Within DFT (r2SCAN), orthorhombic Ca1 Fe2 N1 P1 (space group Cmcm, no. 63) is found to have a vibrational free energy (50 K) of 55 meV/atom, a vibrational free energy (100 K) of 54 meV/atom, a vibrational free energy (200 K) of 44 meV/atom, a vibrational free energy (298 K) of 26 meV/atom, a vibrational free energy (600 K) of -67 meV/atom and a vibrational free energy (1000 K) of -249 meV/atom.
tetragonal Cd1 Mg1 P4 Si2 (space group I$\bar{4}$, no. 82) was studied in DFT (r2SCAN), where its vibrational free energy (50 K) equals 52 meV/atom, its vibrational free energy (100 K) equals 50 meV/atom, its vibrational free energy (200 K) equals 38 meV/atom, its vibrational free energy (298 K) equals 17 meV/atom, its vibrational free energy (600 K) equals -85 meV/atom and its vibrational free energy (1000 K) equals -278 meV/atom.